Simulation summary

We ran r2SCAN+U+rVV10 on MnNBr3 in C2/m and found that its shortest N–N distance is 1.09 Å and its first-neighbor distance r(Mn–Br) is 2.44 Å.
We ran r²SCAN on Sc2GeC in P63/mmc and found that its first-neighbor distance r(Sc–C) is 2.28 Å and its first-neighbor distance r(Sc–Ge) is 2.96 Å.